Within r2SCAN meta-GGA, a Zn atom (bonded to 5 O; to 4 O without the defect; 3.50 Å from the defect) at an O vacancy holding two H (charge 0; as two H on metals; the missing O was bonded to 1 In, 1 Ga and 2 Zn; nearest metals Ga at 1.9 Å, Zn at 2.1 Å, Zn at 3.1 Å, In at 3.3 Å and In at 3.4 Å) in amorphous InGaZnO4 (cooled at 270 K/ps) (remark: such values missed their lab check; a learned potential made the glass; includes a lasting rearrangement of the glass) is found to have a C_Q(⁶⁷Zn) of -26.6 MHz and a quadrupolar asymmetry of 0.55.